r2SCAN+rVV10 + transition-state theory with a kT/h prefactor predicts that a Ge DB backed by three Ge atoms near the Ge(111)/GeO2 interface (0.9 Å into the Ge from interface 2, total charge 0, reaction: Ge• + H2 → Ge-H + H) (remark: one path at one site in one model; the released atom ends up bonded, not free; not checked against measurements) has a log10(k_forward [s⁻¹]), ZPE included, at 125 °C of -2.5, a log10(k_forward [s⁻¹]), ZPE included, at 400 °C of 4.0, a log10 kr (s⁻¹, ZPE-corrected, T = 125 °C) of 5.8 and a log10 kr (s⁻¹, ZPE-corrected, T = 400 °C) of 8.9.
r2SCAN + transition-state theory with a kT/h prefactor gives a three-coordinated Si dangling-bond site (neighbours: two Si, one O) near the interface of La-doped HfO2/SiO2 on a Si(001) substrate (0.5 Å into the Si from interface 1, the upper (001) face of Si against SiO2, total charge 0, reaction: Si-H → bare Si + H in a nearby bond) (remark: one path at one site in one model; the same calculation in HSE06 missed its lab check) a log10(k_forward [s⁻¹]), ZPE included, at 125 °C of -22.6, a log10(k_forward [s⁻¹]), ZPE included, at 400 °C of -7.8, a log10 kr (s⁻¹, ZPE-corrected, T = 125 °C) of 5.6 and a log10 kr (s⁻¹, ZPE-corrected, T = 400 °C) of 8.8.
RPBE + transition-state theory with a kT/h prefactor predicts that an intact Si–N bond near the interface between Si4O5N2 and Si(001) (0.9 Å into the Si from interface 1, total charge 0, reaction: Si-N + H2 → Si-H + H-N) (remark: one path at one site in one model; not checked against measurements) has a log10(k_forward [s⁻¹]), ZPE included, at 125 °C of -2.8, a log10(k_forward [s⁻¹]), ZPE included, at 400 °C of 3.8, a log10 kr (s⁻¹, ZPE-corrected, T = 125 °C) of -9.5 and a log10 kr (s⁻¹, ZPE-corrected, T = 400 °C) of -0.1.
r2SCAN + transition-state theory with a kT/h prefactor predicts that an N dangling bond (backed by two Si) near the interface of Si3N4 on the polar faces of Al0.25Ga0.75N (2.7 Å into the amorphous Si3N4 from interface 1, the metal face, (0001), of Al0.25Ga0.75N against Si3N4, total charge +1, reaction: among the atoms of N-H + H on an anion, a step that breaks Al-H, N-H and N-H and forms H-H and N-H) (remark: one path at one site in one model; a more direct path may be much lower; not checked against measurements) has a log10(k_forward [s⁻¹]), ZPE included, at 125 °C of -13.3, a log10(k_forward [s⁻¹]), ZPE included, at 400 °C of -2.3, a log10 kr (s⁻¹, ZPE-corrected, T = 125 °C) of -13.3 and a log10 kr (s⁻¹, ZPE-corrected, T = 400 °C) of -2.4.